Simulation summary

Crystal, Space group, System, Method, Result
orthorhombic WCo5Pt6(010) surface, Cmmm, 11.3 Å thick film, GGA-PBEsol, surface formation energy 2.53 J m-2
hexagonal Nb2ZnAl3(10-10) surface, P6_3/mmc, 13.3 Å thick film, r²SCAN, density of states N(E) averaged over approximately EF ± 0.2 eV 0.488 states/eV per atom
TaRuAu, I4mm, "Ni substituting for Au, 1 in 9", optPBE-vdW, substitution energy 0.17 eV
Y2CoZn, P4/mmm, "neutral Y-on-Zn antisite, 32-atom cell, from the pure elements", GGA-PBEsol, ΔEf 1.87 eV